DFT results

[r2SCAN+rVV10] Ge2Sc2Se5 (R3m, rhombohedral) (remark: without LO-TO splitting): maximum zone-center phonon frequency (no LO-TO splitting) = 294 cm-1